Simulation summary

| compound | space group | system | method | remark | result | experiment |
|---|---|---|---|---|---|---|
| tetragonal CsCaP | P4/nmm, #129 | point defect V_P (q = 0), 48-site supercell, all Δμ = 0 relative to the elemental phases | r2SCAN+D3(BJ) | doubtful: it includes the strain energy of another functional's geometry | formation energy 4.32 eV | - |
| triclinic CdHg2SeO6 | P-1, #2 | (100)-oriented surface, thickness t = 11.9 Å | MACE-MPA-0+D3(BJ) (machine-learned potential) | - | surface energy 0.77 J/m² | - |
| rhombohedral MgMn2F6 | R-3, #148 | (0001)-oriented surface, thickness t = 10.1 Å | HSE06 hybrid DFT | - | net magnetic moment 1.11 μB per atom | - |
| hexagonal V2CrB6 | P6/mmm, #191 | - | DFT (PBEsol) | - | density of states within about 0.4 eV of the Fermi level 0.451 states/eV per atom; spin polarisation near the Fermi level 11.87 %; largest spin moment on one atom 0.945 μB | - |
| triclinic ZnIn2S2Se2 | P1, #1 | point defect P_Se (site 2 of 2), 1 of 10 replaced | DFT-LDA | - | net spin moment of the cell 1 μB; largest spin moment on one atom 0.747 μB | - |
| Cu3Au-type TiIr3 | - | point defect Au_Ir, 1 of 24 replaced | DFT (PBEsol) | - | density of states within about 0.4 eV of the Fermi level 0.679 states/eV per atom | - |
| monoclinic PtBr2I2 | C2/m, #12 | point defect Se_Br, 1 of 10 replaced | r2SCAN0 | - | net spin moment of the cell 1 μB; largest spin moment on one atom 0.563 μB | - |
| orthorhombic V2MnSi6 | C222, #21 | - | PBEsol+DMFT | - | calculated band gap 0.00 eV | - |
| orthorhombic YZr5Zn6 | Immm, #71 | (001)-oriented surface, thickness t = 14.1 Å | r2SCAN meta-GGA | - | work function 4.11 eV | - |
| Ti5ZnAl2 | C2/m | Pb substituting for Al, 1 in 8 | HSE06 hybrid DFT | - | substitution energy 1.21 eV | - |
| monoclinic Y2Al3S6 | C2, #5 | - | r2SCAN meta-GGA | - | volume 20.4 Å³ per atom | - |
| rhombohedral In7P2As2Sb3 | R3m, #160 | - | PET-OMAD-S (machine-learned potential) | - | shear modulus (Hill average) 22.22 GPa; Young's modulus (Hill average) 57.77 GPa; elastic constant C11 81.14 GPa; elastic constant C12 31.45 GPa; elastic constant C13 29.54 GPa; elastic constant C33 90.91 GPa | - |
| hexagonal YSi2 | P6/mmm, #191 | point defect Pt_Si, 1 of 16 replaced | HISS | - | density of states within about 0.4 eV of the Fermi level 0.362 states/eV per atom | - |
| Pb5CdSe3Te3 | Pmm2 | - | HSE06 hybrid DFT | - | calculated widest gap near the Fermi level 0.873 eV; calculated gap between filled and empty levels 0.873 eV | - |
| Mg3Ni8Sn | Cm | - | r2SCAN meta-GGA | - | density of states within about 0.4 eV of the Fermi level 0.920 states/eV per atom | - |
| tetragonal CuSn4 | P4/nbm, #125 | (100)-oriented surface, thickness t = 12.6 Å | HSE06 hybrid DFT | doubtful: it includes the strain energy of another functional's geometry | surface energy 0.58 J/m² | - |
| ScZr4N | P-1 | neutral Zr vacancy (14-fold site), 36-atom cell | r2SCAN meta-GGA | - | density of states within about 0.4 eV of the Fermi level 0.938 states/eV per atom | - |
| Ni3Sb | Pm-3n | neutral N interstitial, 32-atom cell, Ni-rich | HSE06 hybrid DFT | doubtful: it includes the strain energy of another functional's geometry | formation energy 1.43 eV | - |
| C54 TiSi2 | Fddd | (110) surface, 4.1 Å film | r2SCAN meta-GGA | - | work function 3.82 eV | TiSi2 (Fddd): work function = 4 eV (approximate mid-value of reported values) |
| WC-type RuB | - | - | r2SCAN meta-GGA | - | formation energy -0.36 eV per atom | - |
| trigonal Hf2ZrTi3N6 | P3m1, #156 | point defect Ta_Hf (site 2 of 2), 1 of 8 replaced | HSE06 hybrid DFT | doubtful: the average over energy may be far from the value at the Fermi level itself, and can even change the other way | density of states within about 0.4 eV of the Fermi level 0.241 states/eV per atom | - |
| HfZrTiS6 | - | Cl substituting for S (next to 2 Hf and 1 Zr) in a sheet, 3.33% Cl | DFT-LDA | - | electron affinity 5.56 eV | - |
| AgIn5S4Se4 | P-42m | neutral In vacancy (next to 4 S), 28-atom cell, from the pure elements | DFT-LDA | doubtful: it includes the strain energy of another functional's geometry | formation energy 3.82 eV | - |
| Zn3Al | I4/mmm | Ge substituting for Al, 1 in 8 | HISS | - | density of states within about 0.4 eV of the Fermi level 0.276 states/eV per atom | - |